{"formula": "Mn diffusion along the Σ13 (510)[001] symmetric tilt grain boundary in fcc Cu", "xc": "DFT (PBEsol)", "remark": "the same calculation in r2SCAN missed its lab check", "Q ∥ [001] (incl. any defect formation) [eV]": 1.08, "Q ∥ [1-50] (incl. any defect formation) [eV]": 2.00, "activation energy difference relative to bulk diffusion, along the easiest direction [eV]": -0.95, "lowest grain-boundary diffusion activation energy relative to bulk, including the segregation energy [eV]": -1.36}